| crystal | symmetry | functional | volume [Å³ per atom] |
|---|---|---|---|
| PbBi2Te2Se2 | R-3m | HSE06+D3 | 29.8 |
| La-Mg-In compound La6MgIn | P4/mmm, no. 123 | DFT-r2SCAN | 33.3 |